| compound | space group | system | observed | functional | remark | surface energy [J/m2] |
|---|---|---|---|---|---|---|
| orthorhombic WMo<sub>2</sub> | Cmmm | (010) slab, thickness t = 6.6 Å | - | DFT-PBEsol | doubtful: it includes the strain energy of another functional's geometry | 3.51 |
| rhombohedral V<sub>2</sub>CO | R-3m | (11-20) slab, thickness t = 8.7 Å | - | DFT-PBE | doubtful: it includes the strain energy of another functional's geometry | 2.23 |
| cubic YSn<sub>3</sub> | Pm-3m | (111) slab, thickness t = 8.0 Å | - | PET-MAD-S 1.6 (machine-learned potential) | - | 0.50 |
| trigonal Ga<sub>2</sub>InN<sub>3</sub> | P-3m1 | (10-10) slab, thickness t = 8.0 Å | - | DFT (LDA) | doubtful: it includes the strain energy of another functional's geometry | 2.42 |
| hexagonal Zr<sub>3</sub>MoN<sub>4</sub> | P-6m2 | (11-20) slab, thickness t = 7.8 Å | - | DFT-PBE | - | 1.75 |
| monoclinic Mg<sub>5</sub>Se<sub>2</sub>Te<sub>3</sub> | C2/m | (100) slab, thickness t = 13.7 Å | - | DFT-PBEsol | doubtful: it includes the strain energy of another functional's geometry | 0.52 |
| face-centered cubic Ag | - | (001) slab, thickness t = 8.3 Å | Ag (Fm-3m): mean surface energy 1.14 J/m² (crystal-vapour) | PET-OMAD-S (machine-learned potential) | - | 1.15 |
| wurtzite InAs | P63mc | (11-20) surface, 4.3 Å film | InAs (F-43m): surface energy 0.43 J/m² (single crystal, (110) face, indentation) | DFT (LDA) | - | 0.54 |
| monoclinic AlPb | C2/m | (100) slab, thickness t = 15.8 Å | - | EAM (force field) | - | 0.50 |
| hexagonal Cu<sub>3</sub>Sn | P6<sub>3</sub>/mmc | (0001) slab, thickness t = 6.5 Å | - | DFT-PBEsol | doubtful: it includes the strain energy of another functional's geometry | 1.24 |
| hexagonal CaGa<sub>2</sub>P<sub>2</sub> | P6<sub>3</sub>/mmc | (11-20) slab, thickness t = 5.8 Å | - | DFT-PBE | - | 0.89 |
| rhombohedral NaYF<sub>4</sub> | R-3m | (11-20) slab, thickness t = 3.9 Å | - | PET-MAD-S 1.6 (machine-learned potential) | - | 0.51 |
| monoclinic TaW | P2/m | (100) slab, thickness t = 6.6 Å | - | SevenNet-0 (machine-learned potential) | - | 3.53 |
| TaNbN2 | P-6m2 | (11-20) surface, 5.9 Å film | - | DFT-PBEsol | - | 2.87 |
| orthorhombic CsBaI<sub>3</sub> | Pnma | (100) slab, thickness t = 9.1 Å | - | DFT-PBEsol | - | 0.12 |
| Ta3Ge5Si | C2 | (001) surface, 13.5 Å film | - | DFT-r2SCAN | doubtful: it includes the strain energy of another functional's geometry | 1.84 |
| cubic ZrVMnOs | F-43m | (110) slab, thickness t = 4.4 Å | - | DFT-PBE | doubtful | 2.05 |
| HfZr2N3 | Immm | (010) surface, 6.8 Å film | - | DFT-PBEsol | - | 1.64 |
| monoclinic CuIn<sub>2</sub> | C2/m | (010) slab, thickness t = 8.6 Å | - | DFT-PBEsol | - | 0.63 |
| tetragonal Y<sub>2</sub>O<sub>2</sub>Te | I4/mmm | (100) slab, thickness t = 3.9 Å | - | DFT-PBEsol | - | 0.95 |
| rocksalt NiO | - | (110) slab, thickness t = 4.5 Å | - | SevenNet-l3i5 (machine-learned potential) | not the ground state | 2.05 |
| antifluorite Na<sub>2</sub>Te | - | (111) slab, thickness t = 8.4 Å | - | DFT (LDA) | - | 0.26 |
| monoclinic Ti<sub>3</sub>Sn<sub>2</sub>Sb<sub>2</sub> | C2/m | (001) slab, thickness t = 10.7 Å | - | DFT-PBE | - | 0.56 |
| hexagonal ZrMoN<sub>2</sub> | P-6m2 | (11-20) slab, thickness t = 4.4 Å | - | DFT-PBEsol | - | 2.47 |
| Cu3Au-type TiZn<sub>3</sub> | - | (111) slab, thickness t = 17.8 Å | - | RPBE | doubtful: it includes the strain energy of another functional's geometry | 1.56 |
| tetragonal CdZn<sub>4</sub>Se<sub>5</sub> | I-4m2 | (100) slab, thickness t = 8.1 Å | - | vdW-DF-cx | doubtful: it includes the strain energy of another functional's geometry | 0.53 |
| W2MoSi6 | C222 | (001) surface, 13.2 Å film | - | SevenNet-0 (machine-learned potential) | - | 1.09 |
| Al3PAs2 | P3m1 | (11-20) surface, 8.0 Å film | - | SCAN | doubtful: it includes the strain energy of another functional's geometry | 0.91 |
| ZrTiO4 | Pmma | (100) surface, 7.8 Å film | - | SevenNet-0 (machine-learned potential) | - | 0.64 |
| Hf2Si | I4/mcm | (101) surface, 10.0 Å film | - | revPBE | doubtful: it includes the strain energy of another functional's geometry | 2.03 |
| orthorhombic TiCrO<sub>4</sub> | Cmmm | (010) slab, thickness t = 6.5 Å | - | PET-OMat-S (machine-learned potential) | - | 0.41 |
| orthorhombic Lu<sub>3</sub>Pt<sub>2</sub>NiBi<sub>3</sub> | Imm2 | (010) slab, thickness t = 20.6 Å | - | DFT-PBE | doubtful: it includes the strain energy of another functional's geometry | 1.00 |